Computed values

r2SCAN predicts that pyrite-type ruthenium diselenide has a shear modulus of 103 GPa and a Young's modulus of 252 GPa.

r2SCAN gives SrNiAs [P63/mmc] a shear modulus of 39 GPa and a Young's modulus of 100 GPa.

r2SCAN+rVV10 predicts that Tl6InAs3 [P-1] (spin polarisation off) has a shear modulus of 7 GPa and a Young's modulus of 20 GPa.

PBE gives Y2RuIrGa2 [P21/m] a shear modulus of 31 GPa and a Young's modulus of 85 GPa.

r2SCAN gives SrCaGa4 [P-6m2] a shear modulus of 29 GPa and a Young's modulus of 71 GPa.

r2SCAN+rVV10 gives cesium nickel trichloride (CsNiCl3) [P63/mmc] a shear modulus of 12.6 GPa and a Young's modulus of 31.9 GPa.

r2SCAN gives Pt6Ge [P4/mmm] (spin polarisation off) a shear modulus of 50 GPa and a Young's modulus of 141 GPa.

r2SCAN gives sodium perrhenate (NaReO4) [P-43m] a shear modulus of 6.4 GPa and a Young's modulus of 18 GPa.

r2SCAN gives Ra3BaSi2O4 [P21/m] a shear modulus of 23 GPa and a Young's modulus of 58 GPa.

r2SCAN gives YCuS2 [P21/c] a shear modulus of 45 GPa and a Young's modulus of 116 GPa.

r2SCAN gives ScTaB4 [Pmmm] a shear modulus of 257 GPa and a Young's modulus of 580 GPa.

r2SCAN gives Na2Ag2ZnTe3 [P63mc] a shear modulus of 17 GPa and a Young's modulus of 44 GPa.

PBE predicts that ErPt2Si2 [P4/nmm] has a shear modulus of 30.9 GPa and a Young's modulus of 87 GPa.

r2SCAN gives Sc2RhIn8 [P4/mmm] a shear modulus of 30 GPa and a Young's modulus of 79 GPa.

r2SCAN predicts that TiNiGe [Pnma] has a shear modulus of 92 GPa and a Young's modulus of 234 GPa.

r2SCAN+rVV10 gives TlSnSbSe3 [P63] a shear modulus of 9.6 GPa and a Young's modulus of 25.7 GPa.

r2SCAN predicts that MnCu4Sn [F-43m] has a shear modulus of 63 GPa and a Young's modulus of 162 GPa.

r2SCAN predicts that Ta3Nb4V [Im-3m] has a shear modulus of 50 GPa and a Young's modulus of 137 GPa.

r2SCAN+rVV10 gives Cs2HgGePo4 [I-42m] a shear modulus of 7 GPa and a Young's modulus of 18 GPa.

r2SCAN predicts that ScCo2Ge2 [I4/mmm] has a shear modulus of 78 GPa and a Young's modulus of 199 GPa.

r2SCAN gives ZrOsSi [Ima2] a shear modulus of 124.7 GPa and a Young's modulus of 316 GPa.

PBE gives Zr2Ta3Os3Ir2 [Immm] a shear modulus of 84.3 GPa and a Young's modulus of 225 GPa.

r2SCAN gives Ag2LaLuS4 [Pc] a shear modulus of 21 GPa and a Young's modulus of 55 GPa.

r2SCAN predicts that GdThSi4 [P6/mmm] has a shear modulus of 41 GPa and a Young's modulus of 108 GPa.

r2SCAN predicts that Sc2MgAl [Fm-3m] has a shear modulus of 47 GPa and a Young's modulus of 115 GPa.

r2SCAN predicts that ThGa2 [P6/mmm] has a shear modulus of 67 GPa and a Young's modulus of 165 GPa.

r2SCAN gives Pd4CuZn3 [P4/mmm] (spin polarisation off) a shear modulus of 54 GPa and a Young's modulus of 146 GPa.

PBE gives GdYb2Mg2 [I4/mmm] a shear modulus of 18 GPa and a Young's modulus of 44 GPa.

PBE predicts that WFe2Be [Fm-3m] has a shear modulus of 134 GPa and a Young's modulus of 342 GPa.

r2SCAN predicts that aluminium vanadate (AlVO4) [Cmcm] (spin polarisation off) has a shear modulus of 76 GPa and a Young's modulus of 188 GPa.

r2SCAN gives VMoCr2Ge [R3m] a shear modulus of 116 GPa and a Young's modulus of 282 GPa.

r2SCAN gives RbCuO2 [Cmcm] (no spin) a shear modulus of 16 GPa and a Young's modulus of 42 GPa.